Calculated properties

* SrLa2Rh (P6_3/mmc): r2SCAN meta-GGA reflectance at 450 nm 43 %, reflectance at 550 nm 43 %, reflectance at 633 nm 49 %, reflectance at 650 nm 50 %
* LiSrScF6 (P-31c): r2SCAN meta-GGA electron effective mass in the ab plane 33 m_e
* Tc2O5F4 (P2_1/c): r²SCAN+rVV10 electron effective mass me* along the c direction 8.8 m_e
* C7H8N2O2 (P-1): r²SCAN+rVV10 me* 6.70 m_e
* Al5As3Se3 (Pmm2): r²SCAN shifted to the HSE06 gap index of refraction along a at a wavelength of 589 nm 2.73, nb(589 nm) 2.75, real part of the refractive index for E ∥ c at 589 nm 2.75
* MgAlO(PO4) (P21/c): HSE06 hybrid DFT computed smallest direct band-gap energy Eg,dir 7.02 eV, computed band gap with SOC 6.97 eV
* LaSbO3 (P2_1/m): r²SCAN+rVV10 volume per atom 15.6 Å³ per atom
* Cs2Gd7SiCl18 (R-3): r²SCAN+rVV10 nearest-neighbour bond length d(Gd–Cl) 2.67 Å, nearest-neighbour bond length d(Gd–Si) 2.81 Å, nearest-neighbour bond length d(Cs–Cl) 3.68 Å